[r2SCAN50] AlSiCN [P3m1]: theoretical smallest direct gap = 8.183 eV
[DFT (r2SCAN)] RuCu8 [#139]: volume = 11.8 Å³ per atom
[hybrid DFT (HSE06)] Ag2Si [#166] (remark: without LO-TO splitting): top optical phonon = 375 cm⁻¹
[DFT (PBEsol)] In3GaAsSb3 [#160]: elastic constant C44 = 20.80 GPa, Poisson's ratio (Hill average) = 0.289, Vickers hardness (empirical estimate) = 3.477 GPa, longitudinal speed of sound in a polycrystal = 3.714 km/s, transverse speed of sound in a polycrystal = 2.022 km/s, elastic Debye temperature = 212.7 K
[DFT (PBEsol)] Pb2GeSn [#156]: density of states within about 0.2 eV of the Fermi level = 0.198 states/eV per atom
[DFT (r2SCAN)] marcasite iron disulphide [#58], 4 GPa: longest distance from S to its first shell of neighbours = 2.230 Å, change in volume = -2.383 %
[DFT (PBEsol)] TiW4 [#166]: density of states within about 0.2 eV of the Fermi level = 0.435 states/eV per atom, shear modulus (Hill average) = 115.9 GPa, Young's modulus (Hill average) = 305.1 GPa, elastic constant C11 = 424.1 GPa, elastic constant C12 = 202.5 GPa, elastic constant C13 = 206.9 GPa
[PBEsol+SOC] Ge7Si9 [#156] (remark: doubtful: it includes the strain energy of another functional's geometry): energy of formation = 0.03 eV per atom
[DFT (PBEsol)] Zr2VMo [#166]: energy of formation = 0.11 eV per atom
[HSE03] Ta5Mo [#164]: volume = 17.6 Å³ per atom
[DFT (PBEsol)] CaCu4Tl [#216]: Poisson's ratio (Hill average) = 0.309, longitudinal speed of sound in a polycrystal = 4.130 km/s, transverse speed of sound in a polycrystal = 2.172 km/s, elastic Debye temperature = 290.7 K
[SevenNet-l3i5 (machine-learned potential)] Be3CdS2Se2 [#160]: energy of formation = -0.77 eV per atom
[rSCAN] ScIn3N4 [P-43m]: volume = 15.3 Å³ per atom
[DFT (PBEsol)] AgSn2 [#225], +0.8% (111) biaxial strain (remark: without LO-TO splitting): top optical phonon = 123 cm⁻¹
[HSE12] CsLiH4N2 [Pm]: theoretical band gap = 4.07 eV
[DFT (r2SCAN)] Na2SrSiO4 [I-42m]: mean electron mass = 0.44 electron masses